Calculated properties

| Crystal | Space group | System | Method | Result |
|---|---|---|---|---|
| PtTe | R$\bar{3}$m, no. 166 | - | G0W0 from HSE06 with spin-orbit coupling | energy margin of the class assignment at the G0W0 level 0.07 eV |
| Sn$_{4}$CaTe$_{5}$ | R$\bar{3}$m, no. 166 | start: HSE06 | G0W0 from HSE06 with spin-orbit coupling | energy margin of the class assignment at the G0W0 level 0.52 eV; E$_{inv}$ (G0W0, negative for inverted bands) 0.52 eV |
| Sn$_{3}$CaTe$_{4}$ | P4/mmm, no. 123 | start: HSE06 | G0W0 from HSE06 with spin-orbit coupling | energy margin of the class assignment at the G0W0 level 0.22 eV; E$_{inv}$ (G0W0, negative for inverted bands) 0.22 eV |
| SrSn3Te4 | R-3m | start: HSE06 | G0W0 from HSE06 with spin-orbit coupling | energy margin of the class assignment at the G0W0 level 0.70 eV; E$_{inv}$ (G0W0, negative for inverted bands) 0.70 eV |